DFT results

## amorphous 2:1:2 indium-gallium-zinc oxide, O atom (bonded to 3 In at 2.06 to 2.10 Å), quenched structure 7, no defects
HSE06 on r²SCAN geometries results
remark: such values missed their lab check; a learned potential made the glass
C_Q(¹⁷O): 5.05 MHz

## C (Fd-3m), Al on C's site next to interstitial C, charge 0, spin 1/2, about C1 symmetry, nucleus: C with 4 C at 1.50 to 1.56 Å, 2.18 Å from the atom with the most spin
r²SCAN on HSE06 geometries results
Voronoi spin population of the atom: 0.035 electrons

## α-cristobalite SiO2(101) with 4.9 single silanols per nm², gain peak (mostly the O-H stretch of hydrogen-bonded OH2 bonded to La) in the infrared difference spectrum (after less before, reacting groups only, field normal to the surface, 20 cm-1 line width) of the step La-O-H* + Hf(NMe2)4 → La-O-Hf(NMe2)3* + HNMe2 (earlier: LaCp3 binds at O-H and loses Cp as CpH, then H2O replaces the grafted group's Cp with OH, releasing CpH (twice)), 1.6 nm² cell
r²SCAN+rVV10 results
remark: not checked against measurements; other bonds also changed, which the equation doesn't show; the product may have lower forms
IR intensity gain per cell, expressed as a single line of equal peak height: 310 km/mol

## isolated slab with 6 metal-atom layers built from bulk P21/c ZrO2 in the (-111) orientation, with 2 H2O taken up on each face, doped with 1 La for Zr and 1 interstitial H per 44 Å² cell, dopants in the middle layers
LDA on r²SCAN+rVV10 geometries results
remark: not checked against measurements
solution energy with chemical potentials set by H2O, hexagonal La2O3 and monoclinic ZrO2: 0.421 eV per La

## amorphous Ga-Zn-O with Ga:Zn = 5:1, O atom (neighbours Ga at 1.82 Å (which has 4 O), Ga at 1.86 Å (3 O), Zn at 1.95 Å (3 O); 2.93 Å from the defect) at an O vacancy (charge 0; the missing O was bonded to 3 Ga; nearest metals Ga at 1.4 Å, Ga at 1.6 Å, Ga at 2.6 Å, Ga at 3.3 Å and Ga at 3.3 Å)
r²SCAN ΔSCF results
remark: not checked against measurements; a learned potential made the glass; includes a lasting rearrangement of the glass
O 1s XPS binding energy shift vs. the mean over O atoms in the defect-free film: -0.18 eV

## amorphous Ga-Zn-O with Ga:Zn = 1:1, Ga atom (bonded to 4 O; 3.37 Å from the defect) at an O vacancy (charge +2; the missing O was bonded to 2 Ga and 1 Zn; nearest metals Ga at 2.0 Å, Ga at 2.1 Å, Zn at 2.5 Å, Ga at 3.3 Å and Ga at 3.4 Å)
HSE06 on r²SCAN geometries results
remark: such values missed their lab check; a learned potential made the glass; the sign means little, as η is near 1
C_Q (e²qQ/h) of ⁷¹Ga: 12.5 MHz

## amorphous In-Zn-O with In:Zn = 2:1, O atom (bonded to 3 In; 2.97 Å from the defect) at an O vacancy holding one H (charge -1; as H on metal; the missing O was bonded to 2 In and 2 Zn; nearest metals Zn at 2.1 Å, Zn at 2.2 Å, In at 2.5 Å, In at 2.5 Å and In at 3.2 Å)
r2SCAN results
remark: not checked against measurements; a learned potential made the glass; the structure isn't a minimum in HSE06; it may ionize in a larger cell; metals trap two of the electrons, and in HSE06 such forms are almost never as stable as charge +1; includes a lasting rearrangement of the glass; without the cell's charged background, about 0.2 eV higher per unit of positive charge; with the core hole its sign may differ
initial-state oxygen 1s core-electron binding energy minus its mean value in the film without defects: 0.03 eV
initial-state O 1s core-level shift (CLS) from the same atom's binding energy in the pristine structure: 0.07 eV

## polar o-Hf0.5Zr0.5O2 co-doped on the cation sublattice with La (3.12%) and P (3.12%), stress-free, Hf15Zr15LaPO64 SQS supercell, one configuration
r²SCAN+rVV10 results
remark: not checked against measurements
ε∞ (mean): 4.81

## Mo diffusion along the Σ7 (21-30)[0001] symmetric tilt grain boundary in hcp Ru
PBEsol results
remark: the same calculation in r2SCAN missed its lab check; may depend on the cell's width
activation energy for diffusion along [0001] (including any defect formation energy): 2.77 eV
activation energy in the easiest direction minus the bulk value: -2.79 eV
ΔQ + E_seg for the direction of lowest activation energy, with ΔQ = Qgb − Q_bulk: -3.26 eV

## zinc-blende gallium arsenide (F-43m), Ir_Ga center, total spin moment of 1 μB in the +1 charge state and 2 μB in the 0 charge state
HISS + one-dimensional multiphonon theory with HSE06 coupling results
remark: the spin is unsure; from an extrapolated curve; other routes probably dominate; such values missed their lab check badly, and real capture can be far faster
direct multiphonon hole capture cross-section at room temperature, charge state 0: 2.6e-17 cm²

## (0001)-oriented AlN with three-quarters of a monolayer of fluorine atoms, referenced to the topmost aluminum layer, C atom (bonded to H and 2 C; C-C 1.41 Å; one of 4 alike) of intact adsorbed aniline, at a coverage of 1.00/nm²
HSE06 ΔSCF on r²SCAN+rVV10 geometries results
remark: its lab check passed, but had no case like this; the slab has an unscreened polarization field; the slab's own field lowers the top's lines by roughly 0.55 eV against the substrate's; a bond of the surface opens
C 1s core ionization energy (relative to the vacuum level of the surface with no adsorbate, calibrated using one experimental peak): 291.32 eV

## surface reaction MoO2Br2_ads → MoO2Br_ads + Br_ads on Mo(321) with 12.6 × 10¹⁴ cm⁻² of preadsorbed NH, surface cell area 1.11 nm²
harmonic transition-state theory on r²SCAN+rVV10//rev-vdW-DF2 results
remark: the same calculation in rev-vdW-DF2 missed its lab check on clean surfaces' barriers; may be too fast, as any rise to the separated fragments isn't counted
log10 of the unblocked reaction probability per gas-surface encounter at 300 °C (no blocking by the layer): 0.0